Simulation summary

[optB88-vdW//r²SCAN+rVV10] bare Ru(0001) slab, reaction HfCp(NMe2)3 → C11H22HfN3* + H* (by C-H scission; HfCp(NMe2)3 = (cyclopentadienyl)tris(dimethylamido)hafnium) at a full inhibitor layer of N,N-dimethylaniline (bound by PhNMe2 → C8H10N* + ½ H2; 1.9 per nm²), 1.57 nm² supercell (remark: not checked against measurements; a product has no bond to the surface, and might desorb): reaction energy to the adsorbed products, relative to the separated reactants = 0.02 eV